Computed values

- Ti6BeTe2 (space group No. 189): r²SCAN average volume per atom 17 Å3/atom
- YbPtSb (space group No. 216): HSE calculated direct gap Eg^dir 0.19 eV
- CuBC4N4 (space group No. 215), Ge_N center: the study of a defect (r²SCAN, against HSE06's band edges) ΔEf of the defect at midgap under optimal growth conditions for its formation 4.74 eV
- Tc3FeAl4 (space group No. 51), (103) face: r²SCAN electron work function 4.2 eV
- RbBaPS4 (space group No. 62), start: r²SCAN: GW (G0W0@r²SCAN) calculated energy band gap 4.6 eV
- CuIn3 (space group P21/m): r²SCAN bulk modulus B 54 GPa
- ScZr2Sn (space group No. 63): r²SCAN average energy of a set of vacancies 2.50 eV
- Cu2CdGeTe3Se (space group No. 8): r²SCAN formation energy -0.3 eV/atom
- Zn8ScIn8Al7O32 (space group No. 42): r²SCANh calculated band gap in the presence of spin-orbit coupling 3.19 eV, crystallographic density Dx 5.61 g cm⁻³, ΔE vs. competing phases 106 meV per atom
- Ba4CaMnSi8B4O28 (space group No. 42): PBE0 average volume per atom 13 Å3/atom
- MgAlSi (space group No. 62), (001) face: GGA-PBEsol E_surf 0.8 J/m²
- defect spinel Zn2Ti3O8, element: O: r²SCAN-L average ¹⁷O isotropic shielding -177 ppm, σ(¹⁷O) spread between sites 165 ppm
- Al2TeSe4 (space group I4/m): HSE calculated direct gap Eg^dir 2.58 eV
- Ba24Hf5MoO36 (space group No. 147): r²SCAN (remark: the magnetic order is undecided) largest local moment 1.01 μ_B, spontaneous magnetization 0.02 T, energy by which FM order is favored over the best competing order 0.0 meV per magnetic atom
- GaTi8Nb8Sb7O48 (space group No. 1): r²SCANh average volume per atom 12 Å3/atom
- U3Pt5Si (space group No. 46): r²SCAN average volume per atom 19 Å3/atom